At the HSE06 at r2SCAN's lattice level, the Cl–N complex (Cl_Se–N_Se) in zinc-blende ZnSe (space group F-43m) (defect charge 0, Cs point symmetry) shows an average N–Zn bond length (4 bonds of the defect N, 64-site supercell, single k-point) of 1.961 Å.